Simulation summary

[GGA-PBEsol] NaBaLaI6 (P3): shear modulus (Hill average) = 11.19 GPa, Young's modulus (Hill average) = 29.25 GPa, elastic constant C11 = 37.59 GPa, elastic constant C12 = 16.73 GPa, elastic constant C13 = 21.54 GPa
[PET-MAD-S 1.6 (machine-learned potential)] In6P3As2Sb (Pmm2, #25): shear modulus (Hill average) = 26.02 GPa, Young's modulus (Hill average) = 67.83 GPa, Poisson's ratio (Hill average) = 0.303, Vickers hardness (empirical estimate) = 3.929 GPa, longitudinal speed of sound in a polycrystal = 4.210 km/s, transverse speed of sound in a polycrystal = 2.236 km/s
[GGA-PBEsol] BaCN2 (C2/m): shear modulus (Hill average) = 9.23 GPa, Young's modulus (Hill average) = 26.17 GPa, highest zone-centre vibration of the computed cell = 2008 cm⁻¹, Poisson's ratio (Hill average) = 0.417, longitudinal speed of sound in a polycrystal = 4.186 km/s, transverse speed of sound in a polycrystal = 1.579 km/s
[SevenNet-0 (machine-learned potential)] NbIr2Cu (P4/mmm, #123): shear modulus (Hill average) = 53.70 GPa, Young's modulus (Hill average) = 151.0 GPa, elastic constant C11 = 321.7 GPa, elastic constant C12 = 201.8 GPa, elastic constant C13 = 258.1 GPa, elastic constant C33 = 386.4 GPa
[PET-OMat-S (machine-learned potential)] Gd2AsN (P4/mmm, #123): shear modulus (Hill average) = 58.76 GPa, Young's modulus (Hill average) = 144.5 GPa, elastic constant C11 = 168.6 GPa, elastic constant C12 = 66.58 GPa, elastic constant C13 = 31.76 GPa, elastic constant C33 = 204.8 GPa
[MACE-MPA-0 (machine-learned potential)] Sr2Si3GeO10 (P-1, #2): shear modulus (Hill average) = 55.18 GPa, Young's modulus (Hill average) = 146.5 GPa, Poisson's ratio (Hill average) = 0.327, longitudinal speed of sound in a polycrystal = 6.931 km/s, transverse speed of sound in a polycrystal = 3.511 km/s, elastic Debye temperature = 520.5 K
[SevenNet-l3i5+D3(BJ) (machine-learned potential)] Zn2SnTe4 (I-4, #82): shear modulus (Hill average) = 16.06 GPa, Young's modulus (Hill average) = 42.24 GPa, elastic constant C11 = 49.71 GPa, elastic constant C12 = 31.64 GPa, elastic constant C13 = 32.14 GPa, elastic constant C33 = 50.76 GPa
[PET-OMat-S (machine-learned potential)] MgZn3Ge4As8 (P1, #1): shear modulus (Hill average) = 32.46 GPa, Young's modulus (Hill average) = 81.59 GPa, Poisson's ratio (Hill average) = 0.257, longitudinal speed of sound in a polycrystal = 4.551 km/s, transverse speed of sound in a polycrystal = 2.604 km/s, elastic Debye temperature = 298.3 K
[PET-OMat-S (machine-learned potential)] BaGa4Al3 (P4/mmm, #123): shear modulus (Hill average) = 24.60 GPa, Young's modulus (Hill average) = 63.63 GPa, elastic constant C11 = 74.21 GPa, elastic constant C12 = 46.65 GPa, elastic constant C13 = 30.00 GPa, elastic constant C33 = 101.0 GPa
[Stillinger-Weber (force field)] Zn4SSe2Te (Cm, #8): shear modulus (Hill average) = 33.48 GPa, Young's modulus (Hill average) = 88.06 GPa, Poisson's ratio (Hill average) = 0.315, longitudinal speed of sound in a polycrystal = 4.930 km/s, transverse speed of sound in a polycrystal = 2.561 km/s, elastic Debye temperature = 297.7 K
[PET-OMat-S (machine-learned potential)] MgAgGaTe3 (Cm, #8): shear modulus (Hill average) = 13.57 GPa, Young's modulus (Hill average) = 36.26 GPa, Poisson's ratio (Hill average) = 0.336, longitudinal speed of sound in a polycrystal = 3.333 km/s, transverse speed of sound in a polycrystal = 1.658 km/s, elastic Debye temperature = 173.1 K
[PET-OMAD-S (machine-learned potential)] TiRuAl2 (F-43m): shear modulus (Hill average) = 44.60 GPa, Young's modulus (Hill average) = 122.1 GPa, elastic constant C11 = 171.6 GPa, elastic constant C12 = 145.8 GPa, elastic constant C44 = 95.40 GPa, Poisson's ratio (Hill average) = 0.368
[PET-OMAD-S (machine-learned potential)] MoRh5 (P-62m, #189): shear modulus (Hill average) = 133.8 GPa, Young's modulus (Hill average) = 349.5 GPa, elastic constant C11 = 481.6 GPa, elastic constant C12 = 200.0 GPa, elastic constant C13 = 207.8 GPa, elastic constant C33 = 505.0 GPa
[HSE] SrMgCo2Si2 (P-3m1, #164) (remark: doubtful): shear modulus (Hill average) = 49.75 GPa, Young's modulus (Hill average) = 118.0 GPa, elastic constant C11 = 155.1 GPa, elastic constant C12 = 36.84 GPa, elastic constant C13 = 16.40 GPa, elastic constant C33 = 122.1 GPa
[PET-OMat-S+D3(BJ) (machine-learned potential)] BeMg3S4 (P-43m, #215): shear modulus (Hill average) = 25.30 GPa, Young's modulus (Hill average) = 67.46 GPa, elastic constant C11 = 89.31 GPa, elastic constant C12 = 56.65 GPa, elastic constant C44 = 33.92 GPa, highest zone-centre vibration of the computed cell = 487.9 cm⁻¹
[PET-OMat-S (machine-learned potential)] AuCuIn2Te4 (I-42m, #121): shear modulus (Hill average) = 16.10 GPa, Young's modulus (Hill average) = 42.82 GPa, elastic constant C11 = 55.43 GPa, elastic constant C12 = 36.00 GPa, elastic constant C13 = 35.53 GPa, elastic constant C33 = 53.03 GPa